DFT results

formula, space group, functional, remark, magnetic moment [μB per atom]
Cd6Zn(SH)S6Cl, Pm, r2SCAN+rVV10, -, 0.00
melilite-type MgBa₂Ge₂O₇, -, r2SCAN+rVV10, -, 0.00
tetragonal CuYOTe, P4/nmm, HSE06, -, 0.00
monoclinic VO₂F·H₂O, Pc, r2SCAN+rVV10, -, 0.00
cubic sodium tungsten oxide (NaWO₃), Im3̄, r2SCAN, -, 0.00
CsTa16C8P4Se8, P-6m2, r2SCAN, -, 0.00
cotunnite HfO2, Pnma, r2SCAN, -, 0.00
trigonal Li₆TeS₂, P3̄1m, HSE06, -, 0.00
Mg2Ni2Ir11Cu3Zn2, Pmm2, r2SCAN, the magnetic order is undecided, 0.04
monoclinic Sc₅Ge₄Se₁₄, C2/m, r2SCAN+rVV10, -, 0.00
orthorhombic manganese osmium silicide (Mn₂Os₃Si), Cmcm, r2SCAN, -, 1.00
rhombohedral titanium silver carbide (Ti₂AgC), R3̄m, r2SCAN, -, 0.00
OsAsP, Pmn21, r2SCANh, -, 0.00
cubic cadmium zinc sulfide (Cd₄Zn₄S₇), F4̄3m, r2SCAN, -, 0.00
Sb2OSe2, C2/m, r2SCAN+D4, -, 0.00
tetragonal Mn₇Ge₂Si, I4/mmm, r2SCAN, -, 0.00
orthorhombic In₂AgPN₄, Pmn2₁, r2SCAN, -, 0.00
Li3Cd28VSe32, P-43m, r2SCAN+rVV10, -, 0.00
SrV2F12, P21, r2SCAN+U+rVV10, -, 0.00
CsBaCa2Sb2, P4/nmm, r2SCAN+rVV10, the magnetic order is undecided, 0.16
VFe3B4, Pmmn, r2SCAN, -, 0.00
hexagonal scandium hafnium titanium nitride (ScHfTi₂N₄), P6₃mc, r2SCAN, -, 0.00
half-Heusler NiTiGe, F4̄3m, PBEsol, -, 0.00
La17GdCu6O36, C2/m, r2SCAN+U, the magnetic order is undecided, 0.12
orthorhombic InZn₂CdPt₄Ba₄, P222, r2SCAN, -, 0.00
tetragonal TiTaAl₂ intermetallic, I4/mmm, PBEsol, -, 0.00
W3Si5B, Cmcm, r2SCAN, -, 0.00
trigonal Na₃Si₂B₆, P3̄m1, r2SCAN+rVV10, -, 0.00
hexagonal strontium iridium germanide (Sr₂Ir₃Ge₃), P6₃/mcm, r2SCAN+rVV10, -, 0.00
triclinic CuGe₇V₁₆O₄₈, P1̄, r2SCAN+U, the magnetic order is undecided, 0.18
monoclinic calcium titanium oxide (CaTi₂O₅), P2₁, HSE06, -, 0.00
Mg2Ti3Pd17Au6, P-1, r2SCAN, -, 0.00